Computed values

compound	space group	method	result
Zr$_{4}$Al	I4/m, No. 87	HISS	D(E) averaged from about 0.2 eV below to about 0.2 eV above E$_{F}$ 0.951 states/eV per atom; Hill shear modulus 50.38 GPa; aggregate Young's modulus Y (VRH) 129.1 GPa; elastic stiffness coefficient c$_{11}$ 151.2 GPa; elastic stiffness coefficient c$_{12}$ 72.20 GPa; elastic stiffness coefficient c$_{13}$ 73.37 GPa
Ti3Fe	Immm	SCAN+rVV10	D(E) averaged from about 0.2 eV below to about 0.2 eV above E$_{F}$ 0.971 states/eV per atom; average Fermi velocity 2.426 10⁵ m/s